DFT results

GGA-PBE predicts that orthorhombic BiAl₁₀InBa₁₀ (No. 25) (under biaxial strain of +1.6% in the (001) plane) has a density of states within about 0.4 eV of the Fermi level of 0.532 states/eV per atom. r²SCAN gives hexagonal Li₉Si₄ (No. 194) a density of states within about 0.4 eV of the Fermi level of 0.199 states/eV per atom. r²SCAN gives trigonal Mn₅Zr₅Si₆ (No. 157) a density of states within about 0.4 eV of the Fermi level of 0.590 states/eV per atom, a spin polarisation near the Fermi level of 2.08 % and a largest spin moment on one atom of 3.494 μB. GGA-PBEsol predicts that monoclinic ordered Ta₁.₆Nb₀.₄Ge (No. 12) (remark: doubtful: the cells may differ in a second way, such as a distortion that only some of them made, so their differences needn't come from the stated change) has a density of states within about 0.4 eV of the Fermi level of 0.502 states/eV per atom. GGA-PBE gives hexagonal AlMoTi₂C₂ (No. 186) (under an applied pressure of 7.5 GPa) a density of states within about 0.4 eV of the Fermi level of 0.344 states/eV per atom. DFT-LDA predicts that trigonal Ga₂SbB₃As₆ (No. 156) has a density of states within about 0.4 eV of the Fermi level of 0.378 states/eV per atom. r²SCAN predicts that Pb3ZrNb2O9 (P4mm) has a density of states within about 0.4 eV of the Fermi level of 0.279 states/eV per atom. GGA-PBEsol predicts that tetragonal Al₅ZnCu₃Mn₃ (No. 99) (under uniaxial strain of -1.6% in the [100] direction) has a density of states within about 0.4 eV of the Fermi level of 0.433 states/eV per atom, a spin polarisation near the Fermi level of -17.74 %, a largest spin moment on one atom of 2.332 μB, an energy relative to the unstrained cell of 1.527 meV/atom and a uniaxial stress, positive in tension of -2.340 GPa.